First-principles data

[Boltzmann transport with scattering in proportion to the density of states (r2SCAN's bands fitted to HSE06's, with spin-orbit coupling)] Ge2TeSe (R3m, No. 160), temperature: 900, bands: hse06, doping: 19: S (ne = 10¹⁹ cm⁻³, T = 900 K, τ⁻¹ ∝ DOS) = -305 μV/K, thermopower at 900 K for 10¹⁹ cm⁻³ hole doping with a scattering rate proportional to the density of states = 312 μV/K
[Boltzmann transport with scattering in proportion to the density of states (r2SCAN's bands fitted to HSE06's, with spin-orbit coupling)] Cd2ZnTe3 (Cc), temperature: 900, bands: hse06, doping: 19: S (ne = 10¹⁹ cm⁻³, T = 900 K, τ⁻¹ ∝ DOS) = -114 μV/K, thermopower at 900 K for 10¹⁹ cm⁻³ hole doping with a scattering rate proportional to the density of states = 355 μV/K
[Boltzmann transport with scattering in proportion to the density of states (r2SCAN's bands fitted to HSE06's, with spin-orbit coupling)] Mg5CaSb4 (P-3m1, No. 164), temperature: 900, bands: hse06, doping: 19: S (ne = 10¹⁹ cm⁻³, T = 900 K, τ⁻¹ ∝ DOS) = -381 μV/K, thermopower at 900 K for 10¹⁹ cm⁻³ hole doping with a scattering rate proportional to the density of states = 246 μV/K
[Boltzmann transport with scattering in proportion to the density of states (r2SCAN's bands fitted to HSE06's, with spin-orbit coupling)] stannite HgCu2GeTe4 (I-42m, No. 121), temperature: 900, bands: hse06, doping: 19: S (ne = 10¹⁹ cm⁻³, T = 900 K, τ⁻¹ ∝ DOS) = -170 μV/K, thermopower at 900 K for 10¹⁹ cm⁻³ hole doping with a scattering rate proportional to the density of states = -108 μV/K
[Boltzmann transport with scattering in proportion to the density of states (r2SCAN's bands fitted to HSE06's, with spin-orbit coupling)] ZnLa2O4 (Pnma, No. 62), temperature: 900, bands: hse06, doping: 19: S (ne = 10¹⁹ cm⁻³, T = 900 K, τ⁻¹ ∝ DOS) = -315 μV/K, thermopower at 900 K for 10¹⁹ cm⁻³ hole doping with a scattering rate proportional to the density of states = 568 μV/K